Computed values

We ran HISS on BaCuCrTe₃(0 1 0) (P2₁/m) (4.2 Å film) and found that its computed band gap is 0.4 eV. When NbMo3Se6Te2 (P3m1) is calculated with LDA, the electronic DOS in a window of about ±0.4 eV centered on the Fermi energy is 0.256 states/eV per atom. We ran HSE06+D3(BJ) on a 2D sheet of ThNAt (P4/nmm) (2 layers) and found that its electron affinity is 2.5 eV. When a Co-for-Fe substitution (Co(Fe)) in RuFeSi (Cmcm) (25% Co) is calculated with PBEsol, the a is 3.786 angstrom, the length of lattice vector b is 8.151 angstrom, the c is 4.649 angstrom, the mean dopant–neighbour distance over the 12 closest atoms is 2.553 angstrom and the atomic volume change ΔΩ/Ω0 is -0.373 %. In the lab, Cu4Al3 (monoclinic) shows a band gap of 0 eV (metallic, no gap). We ran HISS on Cu₄Al₃ (R3m) and found that its computed band gap is 0.0 eV. We ran r2SCAN+SOC on a Sr-for-La substitution (Sr(La)) in lanthanum yttrium oxide (P-6m2) (1 in 6) and found that its energy of substitution is 3.5 eV. We ran HSE06 on ScPtNiSn(1 1 0) (F-43m) (4.5 Å film) and found that its WF is 3.8 eV. We ran AM05 on ordered Ba₀.₅Ca₀.₅PtGa (P-3m1) and found that its electronic DOS in a window of about ±0.4 eV centered on the Fermi energy is 0.592 states/eV per atom. When Cs3La3Te5S (Cm) is calculated with PET-OMAD-S (machine-learned potential), the volume per atom is 40 Å^3/atom. When a Ta-for-W substitution (Ta(W)) in MgWRh₂ (P4/mmm) (1 in 8) is calculated with HSE06, the energy of substitution is -1.4 eV. We ran HSE06 on Ag2SbS3 (Imm2) (remark: doubtful: it includes the strain energy of another functional's geometry) and found that its E_f is -0.1 eV/atom. When a S-for-N substitution (S(N)) (4-fold site) in Li₃H₃N₂ (Pm) (1 in 8) is calculated with LDA (remark: doubtful: it includes the strain energy of another functional's geometry), the energy of substitution is -0.6 eV. We ran PBEsol on a neutral Ti vacancy defect (Vac(Ti)) in a sheet of SnTiO₃ (30-atom cell) and found that its net spin magnetic moment per cell is 0.000 μB and its maximum local spin moment is 0.135 μB. When the (110) surface of Hf5VRu4 (P4/mmm) (6.8 Å film) is calculated with HISS, the WF is 4.4 eV. We ran MACE-MPA-0 (machine-learned potential) on a neutral Ti vacancy defect (Vac(Ti)) in TiSi₃TaC₅ (P3m1) (40-atom cell, from the pure elements) and found that its defect formation energy is 5.2 eV. When the (11-20) surface of Ti4C2SSe (P-6m2) (4.8 Å film) is calculated with r2SCAN+D3(BJ)-ATM, the WF is 3.9 eV. When La₂Ni₂Ga(1 0 0) (P4/mbm) (10.8 Å film) is calculated with r²SCAN, the WF is 2.5 eV. When Co substituting for Cu in Cu2Al2SSe3 (C2) (25% Co) is calculated with LDA, the net spin magnetic moment per cell is 2 μB and the maximum local spin moment is 1.752 μB. We ran SevenNet-0 (machine-learned potential) on a neutral Si vacancy in Ti2NbSi2 (P4/mbm) (30-atom cell, from the pure elements) and found that its defect formation energy is 2.8 eV. We ran PBEsol on ZrPt4Hg2Au2 (Imm2) and found that its volume per atom is 17 Å^3/atom. We ran HSE06 on BaAg₂BSe₄(1 0 0) (I-42m) (10.2 Å film) and found that its WF is 5.4 eV. When BaY₃Ru(0 0 1) (Pmma) (19.9 Å film) is calculated with r²SCAN, the surface energy per unit area is 0.6 J/m2. When TiMoSn (I4/mmm) is calculated with HSE06, the electronic DOS in a window of about ±0.2 eV centered on the Fermi energy is 0.542 states/eV per atom. When Sn₃PtS₄Se₄ (P1) is calculated with HSE06+D3(BJ), the computed largest gap near EF is 1.312 eV and the computed E_LUMO − E_HOMO is 1.312 eV. We ran r²SCAN on ScPd₂Cu(1 0 0) (I4/mmm) (4.0 Å film) and found that its mean nearest-neighbor separation is 2.641 angstrom, its film thickness (nucleus to nucleus) is 2.152 angstrom and its shortest interatomic distance d_min is 2.637 angstrom. When CaPtNiGe₂ (F222) is calculated with PBEsol+DMFT, the highest long-lived on-site d-electron moment in the paramagnetic (PM) phase is 0.118 μB, the maximum short-time (τ = 0) d-shell moment is 0.984 μB and the quasiparticle mass enhancement is 1.176. When a Rh-for-Ir substitution (Rh(Ir)) in LaIr₂CoAl₄ (R-3m) (1 in 8) is calculated with PBEsol, the energy of substitution is -0.1 eV. We ran LDA on Rb₂LiCrBr₆(10-10) (P-3m1) (6.3 Å film) and found that its ionization potential (IP) is 5.2 eV. We ran r²SCAN on the (110) surface of IrIn2 (Fm-3m) (4.5 Å film) and found that its mean nearest-neighbor separation is 2.645 angstrom, its film thickness (nucleus to nucleus) is 2.341 angstrom and its shortest interatomic distance d_min is 2.645 angstrom. We ran HSE06 on a 2D sheet of ordered Hf₀.₅Ti₀.₅VSe₄ and found that its electronic DOS in a window of about ±0.4 eV centered on the Fermi energy is 0.211 states/eV per atom, its electron spin polarization in an energy window around EF is 51.07 % and its maximum local spin moment is 1.557 μB. We ran PBEsol+DMFT on Rh3Co4Ti (Pmm2) and found that its highest long-lived on-site d-electron moment in the paramagnetic (PM) phase is 0.989 μB, its maximum short-time (τ = 0) d-shell moment is 1.697 μB and its quasiparticle mass enhancement is 1.935. We ran PBEsol on Hf₆ZnSn₂(10-10) (P-62m) (13.2 Å film) and found that its electronic DOS in a window of about ±0.2 eV centered on the Fermi energy is 1.052 states/eV per atom.